First-principles data

| compound | symmetry | functional | Mn–S nearest-neighbor distance [Å] |
|---|---|---|---|
| Mn3S4 | Fd-3m | r²SCAN | 2.37 |